First-principles data

[r²SCAN+rVV10] amorphous SiO₂ surface with an OH density of 4.1 nm⁻², reaction [C4H9O3P]H* + HfCp(NMe2)3 → [C4H9O3P]Hf(C5H5)(NMe2)2* + HNMe2 (HfCp(NMe2)3 = (cyclopentadienyl)tris(dimethylamido)hafnium) at a full inhibitor layer of butylphosphonic acid (bound by BuPO3H2 + OH* → PC4H10O3* + H2O; 3.4 per nm²), 1.45 nm² cell (remark: not checked against measurements; one patch of a glass that a learned potential made; the slab has a lower form; the top may be a constrained point on the way into the layer): TS energy relative to separated reactants = -0.44 eV
[optB88-vdW//r²SCAN+rVV10] W(110) (clean surface), reaction [C5H7O2]* + HfCp(OMe)3 → OMe* + [C5H7O2]Hf(C5H5)(OMe)2* (HfCp(OMe)3 = (cyclopentadienyl)trimethoxohafnium) at a full inhibitor layer of acetylacetone (enol) (bound by Hacac → C5H7O2* + ½ H2; 2.7 per nm²), 1.48 nm² cell (remark: not checked against measurements): TS energy relative to separated reactants = 1.63 eV, activation barrier relative to the adsorbed state = 2.42 eV, energy of the adsorbed products relative to the separated reactants = 0.60 eV